First-principles data

| Crystal | Method | Remark | log₁₀ kub (s⁻¹), upper bound at T = 300 °C and p(N2) = 100 Pa |
|---|---|---|---|
| the gas-phase reaction AlH2Cp → AlH + CpH | transition-state theory on ωB97M-V//PBE0-D3(BJ) with Lindemann falloff | this method missed its lab check on main-group rates; a bond opens before this saddle, over an unknown barrier | -7.1 |
| gas-phase reaction CH3C(CH2)NCH2 → CH3CCH2 + CH2N | a collision-limit estimate on CCSD(T)//PBE0-D3(BJ) with Lindemann falloff | not checked against measurements | -12.9 |
| gas-phase reaction RuI3 → RuI2 + I | a collision-limit estimate on r2SCAN-D4//PBE0-D3(BJ) with Lindemann falloff | not checked against measurements; spin-orbit coupling is treated only roughly | -4.9 |
| gas-phase reaction Zr(N(CH3)2)3Cp → Zr(N(CH3)2)2Cp + N(CH3)2 | a collision-limit estimate on r2SCAN-D4//PBE0-D3(BJ) with Lindemann falloff | not checked against measurements | -9.5 |